{"compound": "orthorhombic ZrTaTi2Si4", "space_group": "Pmmm", "method": "PBE", "ΔH_f [eV atom⁻¹]": -0.45}